Simulation summary

ZrCo$_2$P$_2$ (space group P$\bar{3}$m1, No. 164) | AM05 | formation energy per atom: -1.03 eV atom⁻¹
BeInAlSe$_4$ (space group I$\bar{4}$, No. 82) | HSE06 | computed band gap: 2.52 eV